First-principles data

1. amorphous In-Ga oxide (In:Ga = 1:1), In atom (bonded to 6 O; 3.73 Å from the defect) at an O vacancy holding one H (charge -1; as H on metal; the missing O was bonded to 2 In and 1 Ga; nearest metals In at 1.8 Å, In at 2.1 Å, Ga at 2.1 Å, In at 3.7 Å and Ga at 3.7 Å): r2SCAN meta-GGA (remark: not checked against measurements; a learned potential made the glass; metals trap two of the electrons, and in HSE06 such forms are almost never as stable as charge +1; without the cell's charged background, about 0.2 eV higher per unit of positive charge; with the core hole its sign may differ) initial-state contribution to the In 1s binding energy shift from the average over In atoms in the defect-free film 0.39 eV, initial-state In 1s core-level binding energy shift relative to the same atom in the defect-free structure -0.17 eV
2. a free-standing (100) film of 6 cation layers cut from θ (C2/m) Al2O3, indexed on a 11.8 × 2.9 × 5.6 Å cell, 2×1 cell, with 3 H2O taken up on each face per 33 Å² cell: one-shot HSE06 on r²SCAN+rVV10 orbitals and geometries (remark: this method missed its lab check; some molecules are loosely bound and turn easily; sensitive to the arrangement of H; the k-mesh can miss a band edge) mean bulk-based ionization potential (IP) of the top and bottom surfaces 6.33 eV
3. added Al atom in a-MgSiO<sub>3</sub>, lowest-energy site per supercell, averaged over supercells: PBEsol on r²SCAN geometries (remark: not checked against measurements; a learned potential made the glass; charge or spin leaves the guest in some cells) trap level E<sub>t</sub> − E<sub>v</sub> (+/0) 3.54 eV
4. amorphous InGaZnO<sub>4</sub> bearing 6.9 OH groups per square nanometer, Mo atom (bonded to 6 F, and to O of the surface) of intact adsorbed MoF6, surface coverage 0.86 nm⁻²: HSE06 ΔSCF on r²SCAN+rVV10 geometries (remark: its lab check passed, but had no case like this; one small patch, and a learned potential made the glass; the surface is metastable, as it has a lower form; its calibration, in a metal, may not carry over; at best metastable, as a reacted form is lower; a bond of the surface opens; less sure, as electrons probably drifted into a level that the hole pulls down; functionals disagree widely; less sure for a transition metal in a compound) Mo 3d5/2 BE (vs. E<sub>vac</sub> of the adsorbate-free surface, one-point calibration to experiment) 240.05 eV
5. an O vacancy in amorphous Ga2O3, 180-atom sample no. 3, Fermi level at the conduction band minimum, against ½O2: r2SCAN meta-GGA (remark: a learned potential made the glass; not checked against measurements) defect formation energy at the lowest-energy site, q = +2 3.29 eV, defect formation energy at the lowest-energy site, q = 0 3.08 eV
6. bare Si(100), with buckled dimers (p(2×2)), surface Si atom (bonded to 3 Si, and to O of the adsorbate; 0.2 Å below the adsorbate-free surface's top heavy atom) beside reacted Si(OEt)4 (split into C6H15O3Si (on Si) and C2H5O (on Si)), coverage 0.85 per nm²: r²SCAN on r²SCAN+rVV10 geometries (remark: other products may be lower) ground-state QTAIM charge of Si 0.85 e, Q<sub>Bader</sub> of Si (final state, incl. core-hole charge) -0.17 e
7. polar Pca2₁ phase of ZrO<sub>2</sub> with 18.8 cat.% Sb and compensating vacancies on 4.69% of O sites, fully relaxed, single Zr<sub>26</sub>Sb<sub>6</sub>O<sub>61</sub> SQS: DFT-LDA (remark: not checked against measurements; uncertain, as one strain is very soft) B<sub>VRH</sub> 175 GPa, polycrystalline shear modulus in the Hill approximation 83 GPa
8. gas-phase reaction Al(acac)I2 → Al(acac)I + I, acac: acetylacetonate: ωB97M-V//PBE0-D3(BJ) (remark: not checked against measurements) molar reaction enthalpy at 298 K 364.5 kJ/mol
9. gas-phase reaction Ru2Cl8 → 2 RuCl4: r²SCAN+rVV10//PBE0-D3(BJ) (remark: not checked against measurements; a ground state's spin is unsure) ΔH<sub>diss</sub>(298 K) 117.8 kJ/mol
10. elementary step CH<sub>3</sub>C(C)CHC(CH<sub>3</sub>)CH<sub>2</sub>O* + * → CH<sub>3</sub>C(C)CHC(CH<sub>3</sub>)CHO* + H* on Ru(10-11): rev-vdW-DF2 (remark: not checked against measurements) ΔE<sub>rxn</sub> (species adsorbed separately) -0.79 eV
11. reaction 1/2 [RhCl(CO)2]2(g) + 1/3 NH3(g) → Rh(s) + 2 CO(g) + 1/6 N2(g) + HCl(g): RPBE//rev-vdW-DF2 (remark: this method missed its lab check, putting depositions too far uphill) electronic contribution to the reaction energy 1.93 eV, Gibbs reaction energy at 200 °C, all gases at 1 bar each 0.18 eV, Gibbs reaction energy at 300 °C, all gases at 1 bar each -0.14 eV, Gibbs reaction energy at 400 °C, all gases at 1 bar each -0.45 eV
12. bare wurtzite ZnO(10-10), ordered monolayer of the phosphonic acid C7H9O3P (R-PO(OH)2 → RPO3H* + H*, R = benzyl, H* on a surface anion), molecules packed at 2.98 per nm², 1 to a cell: optB88-vdW on rev-vdW-DF2 geometries (remark: not checked against measurements) reaction energy per molecule relative to the uncoated surface and gas-phase molecules (negative = favorable) -3.95 eV
13. elementary step CH<sub>3</sub>NC(CH<sub>3</sub>)NCH<sub>2</sub>* + * → CH<sub>3</sub>NC(CH<sub>3</sub>)NCH* + H* on Co(0001): harmonic transition-state theory on rev-vdW-DF2 (remark: this method missed its lab check on barriers) 200 °C forward rate constant, log10(k/s⁻¹) 11.1, 300 °C forward rate constant, log10(k/s⁻¹) 11.5, 400 °C forward rate constant, log10(k/s⁻¹) 11.8, log10 k<sub>b</sub> (s⁻¹ per site, unit coverages) at 300 °C 8.5, log₁₀ of the surface reaction probability per collision from the gas phase at 300 °C 0.0
14. Al in Fm-3m, W on Al's site: DFT (PBEsol) (remark: this method missed its lab check) trace of the relaxation volume tensor -5.1 Å3, strain derivative of the formation energy under tensile biaxial strain in the (111) plane 29 meV/%, dE_f/dε (uniaxial stress ∥ [100], tensile ε > 0) 8 meV/%
15. gas-phase dissociative electron attachment e⁻ + VCl3(OEt) → VCl2(OEt)⁻ + Cl: PBE0-D3(BJ)//ωB97X-D3(BJ) (remark: not checked against measurements) thermochemical onset at 0 K 1.12 eV
16. polar orthorhombic (Pca21) HfO<sub>2</sub> with Al on 6.25% of the cation sites and V on 6.25% of the cation sites, mechanically free, single Hf<sub>28</sub>Al<sub>2</sub>V<sub>2</sub>O<sub>64</sub> SQS, monodomain, long axis as 1, polarization as 3, sign of P taken from the fluorite reference: DFT (PBEsol) (remark: not checked against measurements) thin-film piezoelectric coefficient d33,f along c, substrate-clamped -4.64 pm/V